Simulation summary

[DFT (PBEsol)] Ti3Co3Ge2Si (space group P-62m), Ru substituting for Co, 16.7% Ru: D(E) averaged from about 0.4 eV below to about 0.4 eV above EF = 0.758 states/eV per atom, spin polarisation in the vicinity of the Fermi level = 1.04 %, total spin moment ms of the cell = 0.770 μ_B, maximum spin magnetic moment on a single atom = 0.289 μ_B
[hybrid DFT (HSE06)] YMoO4 (space group I41/amd): maximum spin magnetic moment on a single atom = 0.522 μ_B
[vdW-DF-cx] Ti2Rh (110) surface (space group I4/mmm), thickness t = 8.6 Å (remark: doubtful: it includes the strain energy of another functional's geometry): E_surf = 2.60 J/m^2
[r²SCAN+rVV10] TaW3S4Se4 (space group Pm), Sb-on-W substitution (Sb_W) (site 3 of 3), 1 out of 6: D(E) averaged from about 0.4 eV below to about 0.4 eV above EF = 0.353 states/eV per atom
[hybrid DFT (HSE06)] Zr4ZnGa (space group I422): D(E) averaged from about 0.4 eV below to about 0.4 eV above EF = 0.680 states/eV per atom
[r²SCAN+SOC] Hf2TaNbGe2 (001) surface (space group Immm), thickness t = 7.3 Å: D(E) averaged from about 0.2 eV below to about 0.2 eV above EF = 0.524 states/eV per atom
[PBEsol+SOC] UWC2 (010) surface (space group Pnma), thickness t = 8.0 Å: computed electronic band gap = 0.00 eV
[hybrid DFT (HSE06)] Pb4SnSSe4 (space group R3m), (11-20) surface, 8.5 Å film: ionization energy = 4.80 eV